DFT results

When a Cl atom (bonded to Si of the surface) of reacted atomic Cl (bonded to the surface, from which CH3 came loose) on CH3-functionalized a-SiO2 with 4.1 Si-CH3 sites per nm² (θ = 0.69 nm⁻²) is calculated with r2SCAN on r2SCAN+rVV10 geometries (remark: one small patch, and a learned potential made the glass; other products may be lower), the atoms-in-molecules (AIM) charge on Cl in the ground state is -0.76 e, the final-state Bader charge of Cl, including the core-hole charge is 0.03 e and the increase in the adsorbate's Bader electron population with the core hole (an overestimate of the charge transfer) is 0.20.

When a Cl atom (bonded to Mo) of intact adsorbed MoO2Cl2 on OH-terminated amorphous HfO2 (6.7 OH nm⁻²) (θ = 0.84 nm⁻²) is calculated with r2SCAN on r2SCAN+rVV10 geometries (remark: one small patch, and a learned potential made the glass), the atoms-in-molecules (AIM) charge on Cl in the ground state is -0.50 e, the final-state Bader charge of Cl, including the core-hole charge is 0.11 e and the increase in the adsorbate's Bader electron population with the core hole (an overestimate of the charge transfer) is 0.25.

When a Cl atom (in Cl3Ti; bonded to Ti, and to 2 Mo of the surface; Cl-Ti 2.48 Å, Cl-surface Mo 2.61 Å) of the adsorbed product of the step TiCl4 → TiCl3* + Cl* on pristine molybdenum (110) substrate (θ = 0.89 nm⁻²) is calculated with r2SCAN on r2SCAN+rVV10 geometries (remark: the product may have lower forms), the atoms-in-molecules (AIM) charge on Cl in the ground state is -0.70 e, the final-state Bader charge of Cl, including the core-hole charge is -0.14 e and the increase in the adsorbate's Bader electron population with the core hole (an overestimate of the charge transfer) is 0.59.

We ran r2SCAN on r2SCAN+rVV10 geometries on a Cl atom (bonded to Mo; one of 2 alike) of intact adsorbed MoCl5 on O(2×2)/Ru(0001) surface with hcp-site O at 1/4 ML coverage (θ = 0.99 nm⁻²) (remark: at best metastable, as a reacted form is lower) and found that its atoms-in-molecules (AIM) charge on Cl in the ground state is -0.49 e, its final-state Bader charge of Cl, including the core-hole charge is 0.06 e and its increase in the adsorbate's Bader electron population with the core hole (an overestimate of the charge transfer) is 0.72.